{"formula": "In monomer at a close-packed step on Pt(100)", "xc": "transition-state theory on PBEsol with r2SCAN+rVV10's prefactor", "remark": "the same calculation in r2SCAN+rVV10 missed its lab check on barriers; the prefactor is assumed, and may be tenfold off", "push-out rate per path for descending the step at 25 °C [s⁻¹]": 1.1e-05, "push-out rate per path for descending the step at 100 °C [s⁻¹]": 0.038, "push-out rate per path for descending the step at 250 °C [s⁻¹]": 400, "push-out rate per path for descending the step at 400 °C [s⁻¹]": 67000}
{"formula": "individual Pt adatom at the Ru(0001) B-step with triangular microfacets", "xc": "transition-state theory on r2SCAN+rVV10 with PBEsol's prefactor", "remark": "this method missed its lab check on barriers; the program warned about an electronic state; the slab's magnetism may be an artefact; the prefactor is assumed, and may be tenfold off", "push-out rate per path for descending the step at 25 °C [s⁻¹]": 0.52, "push-out rate per path for descending the step at 100 °C [s⁻¹]": 180, "push-out rate per path for descending the step at 250 °C [s⁻¹]": 130000, "push-out rate per path for descending the step at 400 °C [s⁻¹]": 5.3e+06}
{"formula": "single Sn adatom at a type-A step edge (square microfacet) of Cu(111)", "xc": "transition-state theory on r2SCAN+rVV10", "remark": "this method missed its lab check on barriers; the prefactor is assumed, and may be tenfold off", "push-out rate per path for descending the step at 25 °C [s⁻¹]": 2e+08, "push-out rate per path for descending the step at 100 °C [s⁻¹]": 1.1e+09, "push-out rate per path for descending the step at 250 °C [s⁻¹]": 8.3e+09, "push-out rate per path for descending the step at 400 °C [s⁻¹]": 2.5e+10}
{"formula": "single Ta adatom at a type-A step edge (square microfacet) of Ir(111)", "xc": "transition-state theory on PBEsol with r2SCAN+rVV10's prefactor", "remark": "the same calculation in r2SCAN+rVV10 missed its lab check on barriers; the prefactor is assumed, and may be tenfold off", "push-out rate per path for descending the step at 25 °C [s⁻¹]": 3.3, "push-out rate per path for descending the step at 100 °C [s⁻¹]": 810, "push-out rate per path for descending the step at 250 °C [s⁻¹]": 430000, "push-out rate per path for descending the step at 400 °C [s⁻¹]": 1.4e+07}